## TiAlRu (space group Pmma), 2 + 2 superlattice
HSE results
calculated band gap: 0.00 eV

## BaEuZn$_{4}$Si$_{3}$Ge (space group No. 38), 1 + 1 superlattice
r²SCAN results
calculated band gap: 0.00 eV

## Pd-Ag-Ga compound Pd$_{2}$AgGa (space group No. 123)
GGA-PBEsol results
calculated band gap: 0.00 eV

## BaSrAu$_{3}$Al$_{4}$As (space group No. 25), 1 + 1 superlattice
HSE results
calculated band gap: 0.00 eV

## LaZrP2 (space group R-3m)
SG4 results
calculated band gap: 0.00 eV

## SnAt$_{2}$, sheet, two layers, parallel, At over At
sX-LDA results
calculated band gap: 1.87 eV

## YSiGe (space group No. 191), 1 + 1 superlattice
GGA-PBEsol results
calculated band gap: 0.00 eV

## ordered Ba$_{0.5}$Ca$_{0.5}$S$_{0.5}$Te$_{0.5}$ (space group No. 11)
GLLB-SC results
calculated band gap: 2.99 eV